HSE06 on r2SCAN geometries run on added La atom in a-Y₂Si₂O₇, +3 charge state, Fermi level at the middle of the gap, averaged over supercells using the most stable site in each (remark: not checked against measurements; a learned potential made the glass) finished: solution energy referenced to the isolated La atom = -8.67 eV